Task: estimate the PET-OMat-S (machine-learned potential) result for CsCl-type MnPd (+2.4% biaxial strain in the (001) plane, other dimensions held) (remark: not the ground state).
Answer: E_strain 13.01 meV atom⁻¹ and mean in-plane stress σ_∥ (positive = tensile) 5.502 GPa

Q: What does MACE-MPA-0 (machine-learned potential) give for Ta₃Ru₄Cu [Pmmm] (-2% uniaxial strain along [001])?
A: The E_strain is 4.790 meV atom⁻¹ and the axial stress under uniaxial loading (tensile positive) is -5.043 GPa.

Task: estimate the Stillinger-Weber (force field) result for Hg₅ZnS₂Te₄ [P3m1] (+2% uniaxial strain along [1-100]).
Answer: E_strain 1.711 meV atom⁻¹ and axial stress under uniaxial loading (tensile positive) 0.946 GPa

Task: estimate the PET-OMAD-S (machine-learned potential) result for HfNb₃O₈ [R3̄m] (+2% biaxial strain in the (0001) plane, other dimensions held).
Answer: E_strain 14.36 meV atom⁻¹ and mean in-plane stress σ_∥ (positive = tensile) 10.75 GPa